DFT results

Crystal & Symmetry & Case & Theory & Remark & Result \\
\hline
LiCdPTe4 & I-4 & -2.4% uniaxial strain along [110], other dimensions held & PBEsol & - & E_strain 1.448 meV/atom; uniaxial tensile stress (negative in compression) -0.605 GPa \\
Y4Se3O4 & Amm2, #38 & - & r2SCAN & doubtful: the k-mesh, or the interpolation on it, may be too coarse & calculated Eg 1.33 eV \\
antiperovskite Mn3ZnN & - & - & PBEsol+DMFT & - & calculated Eg 0.00 eV \\
BaZnOTe & Cmcm, #63 & - & PBEsol & - & shear sound speed (polycrystalline) 2.143 km s⁻¹; Debye temperature from elastic wave velocities 250.0 K \\
BaSrLa4Zn2O10 & I422, #97 & - & HSE06 & doubtful: it includes the strain energy of another functional's geometry & alloy formation enthalpy from the I4/mcm parent compounds BaLa2ZnO5 and SrLa2ZnO5 0.471 meV/atom \\
Rb2KNbO4 & I-42m, #121 & - & TM & - & directionally averaged hole effective mass (harmonic mean) 3.205 m0 \\
MgHfSiO5 & Cc, #9 & - & PBEsol & without LO-TO splitting & maximum zone-center phonon frequency (no LO-TO splitting) 974 cm-1 \\
Ga4As2BiP & I-4, #82 & -0.8% biaxial strain in the (110) plane & PBEsol & - & lowest optical-branch frequency at the BZ center (negative for an imaginary mode) 57.11 cm-1 \\
In3Al2As3Sb2 & R3m, #160 & -1.5% biaxial strain in the (10-10) plane & r2SCAN & - & lowest optical-branch frequency at the BZ center (negative for an imaginary mode) 28.10 cm-1 \\
Sn2PbSi & P3m1, #156 & at 3 GPa & HSE06 & - & volume 30.5 Å³ per atom \\
MgCuP & P4/nmm, #129 & - & PBEsol & - & volume 14.8 Å³ per atom \\
Cs4KF5 & I4, #79 & - & LDA & - & calculated Eg 5.15 eV \\
BaMgZnAl & F-43m, #216 & at 1.5 GPa & LDA & - & lowest optical-branch frequency at the BZ center (negative for an imaginary mode) 96.21 cm-1 \\
Ru3Al5 & Amm2, #38 & on the lattice of Ag3Al5 & HSE06 & - & density of electronic states g(E) within roughly 0.2 eV on either side of the Fermi level 0.483 states/eV per atom \\
Cd4Bi6O13 & Amm2, #38 & - & r2SCAN & - & directionally averaged hole effective mass (harmonic mean) 1.579 m0 \\
Ca3Ag2Si & P4/mmm, #123 & - & AM05 & - & volume 23.3 Å³ per atom \\
MgNiO2 & I41/amd, #141 & - & OFR2 & not the ground state & calculated Eg 0.22 eV \\
C2Br4S2 & P21/c, #14 & - & HSE06+D3(BJ) & - & lowest optical-branch frequency at the BZ center (negative for an imaginary mode) 14.52 cm-1 \\
WPtCd & P4/nmm & - & MACE-MPA-0 (machine-learned potential) & - & bulk modulus B 141 GPa \\
RbAgTiF6 & P312 & - & LDA & doubtful & conduction-band effective mass 3.19 m0 \\
KOsF6 & R-3m, #166 & - & HSE12 & - & directionally averaged hole effective mass (harmonic mean) 5.809 m0; G_VRH 4.13 GPa; aggregate Young's modulus Y (VRH) 11.36 GPa; elastic stiffness coefficient c11 23.40 GPa; elastic stiffness coefficient c12 17.41 GPa; elastic stiffness coefficient c13 7.99 GPa \\
CsLaS2 & P63/mmc, #194 & - & rMS-RPBEl & - & conduction-band effective mass 0.64 m0 \\
V2Ir3Mg & P4/mmm, #123 & - & LDA & doubtful: it includes the strain energy of another functional's geometry & enthalpy of formation -0.44 eV/atom \\
Ca3CoC4 & C2/m & +0.5% biaxial strain in the (100) plane & r2SCAN & - & calculated Eg 0.00 eV \\